DFT results

| Formula | Space group | Method | Result |
|---|---|---|---|
| In2KCsI8 | R-3 | r2SCAN+rVV10 | nearest neighbours (In–I) 2.72 Å; nearest neighbours (K–I) 3.48 Å; nearest neighbours (Cs–I) 4.10 Å |
| LuRa2O3Cl | P4/nmm | DFT-r2SCAN | nearest neighbours (Lu–O) 2.08 Å; nearest neighbours (Ra–O) 2.68 Å; nearest neighbours (Lu–Cl) 3.16 Å |
| LiLuC2O6 | R-3 | DFT-r2SCAN | nearest neighbours (C–O) 1.29 Å; nearest neighbours (Li–O) 2.17 Å; nearest neighbours (Lu–O) 2.23 Å |
| Cs8Br3Cl4F | C2/m | r2SCAN+rVV10 | nearest neighbours (Cs–F) 3.21 Å; nearest neighbours (Cs–Cl) 3.41 Å; nearest neighbours (Cs–Br) 3.53 Å |
| Rh4NiGe2 | R-3m | DFT-r2SCAN | nearest neighbours (Rh–Ge) 2.46 Å; nearest neighbours (Ni–Rh) 2.51 Å |
| InMgRbF6 | Imma | DFT-r2SCAN | nearest neighbours (Mg–F) 1.91 Å; nearest neighbours (In–F) 2.06 Å; nearest neighbours (Rb–F) 2.84 Å |
| RhTiCa | P4/nmm | DFT-r2SCAN | nearest neighbours (Ti–Rh) 2.51 Å; nearest neighbours (Ca–Rh) 3.28 Å |
| InZnON | Pmc2_1 | DFT-r2SCAN | nearest neighbours (Zn–N) 1.98 Å; nearest neighbours (Zn–O) 2.05 Å; nearest neighbours (In–N) 2.12 Å |
| CuPd2Mg8 | C2/m | DFT-r2SCAN | nearest neighbours (Mg–Cu) 2.67 Å; nearest neighbours (Mg–Pd) 2.67 Å |
| Cu4BaP2 | R-3m | DFT-r2SCAN | nearest neighbours (Cu–P) 2.33 Å; nearest neighbours (Ba–P) 3.26 Å |
| Cs3YP2O8 | P2_1 | DFT-r2SCAN | nearest neighbours (P–O) 1.52 Å; nearest neighbours (Y–O) 2.19 Å; nearest neighbours (Cs–O) 2.94 Å |
| FeCo2NiN | P4/mmm | DFT-r2SCAN | nearest neighbours (Co–N) 1.84 Å; nearest neighbours (Fe–N) 1.90 Å; nearest neighbours (Fe–Ni) 2.61 Å |
| Mn2OF3 | Cmcm | r2SCAN+U | nearest neighbours (Mn–O) 1.91 Å; nearest neighbours (Mn–F) 2.02 Å |
| Cu(C3H4O3N)2·2H2O | P-1 | r2SCAN+rVV10 | nearest neighbours (H–O) 0.98 Å; nearest neighbours (H–C) 1.09 Å; nearest neighbours (C–O) 1.23 Å; nearest neighbours (N–C) 1.29 Å; nearest neighbours (Cu–O) 1.94 Å |
| ScBeRbS3 | Cmcm | DFT-r2SCAN | nearest neighbours (Be–S) 2.09 Å; nearest neighbours (Sc–S) 2.57 Å; nearest neighbours (Rb–S) 3.35 Å |
| Sn3Pb2BaTe6 | C2/m | r2SCAN+rVV10 | nearest neighbours (Sn–Te) 3.10 Å; nearest neighbours (Pb–Te) 3.26 Å; nearest neighbours (Ba–Te) 3.38 Å |
| Sc3Sn2 | P4/mbm | DFT-r2SCAN | nearest neighbours (Sn–Sn) 2.93 Å; nearest neighbours (Sc–Sn) 2.94 Å |
| In2AuNa3 | Fd-3m | DFT-r2SCAN | nearest neighbours (Au–In) 2.93 Å; nearest neighbours (Na–In) 3.23 Å |
| NaRuP2O7 | C2 | DFT-r2SCAN | nearest neighbours (P–O) 1.51 Å; nearest neighbours (Ru–O) 2.03 Å; nearest neighbours (Na–O) 2.21 Å |
| ReScNa2O6 | R-3 | DFT-r2SCAN | nearest neighbours (Re–O) 1.87 Å; nearest neighbours (Sc–O) 2.08 Å; nearest neighbours (Na–O) 2.37 Å |
| Zn2K3Cl2F5 | I4/mmm | DFT-r2SCAN | nearest neighbours (Zn–F) 1.99 Å; nearest neighbours (Zn–Cl) 2.38 Å; nearest neighbours (K–F) 2.81 Å |
| NiLi4Si2O7 | P1 | r2SCAN+U | nearest neighbours (Si–O) 1.60 Å; nearest neighbours (Li–O) 1.89 Å; nearest neighbours (Ni–O) 1.96 Å |
| Ga5PdLa3O14 | P321 | DFT-r2SCAN | nearest neighbours (Ga–O) 1.81 Å; nearest neighbours (Pd–O) 2.01 Å; nearest neighbours (La–O) 2.41 Å |
| InPt4Tb | F-43m | DFT-r2SCAN | nearest neighbours (Pt–Pt) 2.67 Å; nearest neighbours (Pt–In) 3.15 Å; nearest neighbours (Tb–Pt) 3.15 Å |
| KMnS2O8 | P-1 | r2SCAN+U | nearest neighbours (S–O) 1.45 Å; nearest neighbours (Mn–O) 1.92 Å; nearest neighbours (K–O) 2.80 Å |
| MnTi5Sb2 | I4/mcm | DFT-r2SCAN | nearest neighbours (Mn–Mn) 2.58 Å; nearest neighbours (Ti–Ti) 2.58 Å; nearest neighbours (Ti–Mn) 2.63 Å; nearest neighbours (Ti–Sb) 2.74 Å |
| Rb2BrCl4 | P2_1/m | r2SCAN+rVV10 | nearest neighbours (Br–Cl) 2.39 Å; nearest neighbours (Cl–Cl) 2.69 Å; nearest neighbours (Rb–Cl) 3.26 Å |
| AgMnSe2O8 | P-1 | DFT-r2SCAN | nearest neighbours (Se–O) 1.62 Å; nearest neighbours (Mn–O) 1.92 Å; nearest neighbours (Ag–O) 2.73 Å |
| Rb7H5Se | Cmcm | r2SCAN+rVV10 | nearest neighbours (Rb–H) 2.81 Å; nearest neighbours (Rb–Se) 3.28 Å |
| FeW3P6O24 | P1 | r2SCAN+U | nearest neighbours (P–O) 1.49 Å; nearest neighbours (W–O) 1.89 Å; nearest neighbours (Fe–O) 1.98 Å |
| BaCa3Zn2 | C2/m | DFT-r2SCAN | nearest neighbours (Zn–Zn) 2.56 Å; nearest neighbours (Ca–Zn) 3.04 Å; nearest neighbours (Ba–Zn) 3.39 Å |
| GaPbCsF6 | P312 | DFT-r2SCAN | nearest neighbours (Ga–F) 1.91 Å; nearest neighbours (Pb–F) 2.45 Å; nearest neighbours (Cs–F) 3.03 Å |